Calculated properties

ordered Hg0.4Cd0.6Se0.8Te0.2 (space group Imm2, No. 44), -1% (100) biaxial strain / MACE-MPA-0 (machine-learned potential) / E_strained − E_unstrained: 1.221 meV/atom / mean in-plane normal stress in the tension-positive convention: -0.614 GPa